Cs3Mo2Cl9 (P63/mmc) by r²SCAN+U+rVV10 → calculated band gap 3.63 eV